Computed values

compound	symmetry	theory	result
yttrium borate	#167	r²SCAN	average Bader charge of Y 2.33 e; average Bader charge of B 2.41 e; average Bader charge of O -1.58 e
CaAlB14	#74	r²SCAN	electron occupation of the 3p subshell per aluminum atom 1.3; centroid of the occupied Al 3p PDOS (E_F = 0) -9.53 eV; electron occupation of the 2p subshell per boron atom 2.4; centroid of the occupied B 2p PDOS (E_F = 0) -6.73 eV
C8H8Cl2N4Zn	Ccce	r²SCAN+rVV10	DOS effective mass m*_DOS (holes) 3.5 m₀; valence-band effective DOS at 300 K 1.6e+20 cm^-3; ΔE(VB1–VB2) 0.04 eV
chromium(III) telluride	#163	HSE06	theoretical bandgap energy 0.00 eV
NbRu5Si4	#123	r²SCAN	absorption cross section per unit volume of a small sphere in water from 400 to 700 nm 9.9 μm²/μm³; absorption cross section per unit volume of a small sphere in water from 700 to 1350 nm 8.8 μm²/μm³
Y5Ir2	#15	r²SCAN	theoretical bandgap energy 0.00 eV
ScTi2InN	P4/mmm	r²SCAN	logarithmic derivative of the magnetic moment with respect to volume 2.46; bulk modulus −V(∂P/∂V) 135 GPa
CeTe2Br2	C2/m	r²SCAN+rVV10	net spin moment 0.00 μB per atom
Sr3Pd7Sb2	P2/m	r²SCAN	interband ε_2 at 0.5 eV 46; interband ε_2 at 0.75 eV 33; interband ε_2 at 1 eV 24; interband ε_2 at 1.25 eV 23; interband ε_2 at 1.5 eV 16; interband ε_2 at 2 eV 14
LaY2Ge4	#71	r²SCAN	atomic volume 23.2 Å^3/atom
NaPuMoO4(SeO4)	#82	r²SCAN	magnetic polarization J 0.37 T
Be2Sn2As3P	#5	r²SCAN	beryllium electric field gradient (V_zz) -0.118 ×10²¹ V/m²; Be quadrupolar asymmetry parameter η_Q 0.34; abs(C_Q) for Be 0.151 MHz; maximum beryllium nuclear quadrupole resonance (NQR) frequency 0.077 MHz; tin electric field gradient (V_zz) 1.37 ×10²¹ V/m²; Sn quadrupolar asymmetry parameter η_Q 0.90
Sr2LaSbO6	#148	r²SCAN	abs(C_Q) for La 56.4 MHz; maximum lanthanum nuclear quadrupole resonance (NQR) frequency 12.1 MHz; antimony electric field gradient (V_zz) -0.63 ×10²¹ V/m²; Sb quadrupolar asymmetry parameter η_Q 0.00; abs(C_Q) for Sb 8.26 MHz; maximum antimony nuclear quadrupole resonance (NQR) frequency 2.48 MHz
SrLa3Cr4O12	Cm	r²SCAN+U	atomic volume 11.6 Å^3/atom
Pd5AgS	#123	r²SCAN	CIE L* 79; color coordinate a* 1; color parameter b* 1; CIELAB chroma 1
CrFe14Ir	Cmmm	r²SCAN	electronic DOS at the Fermi energy 0.49 per eV per atom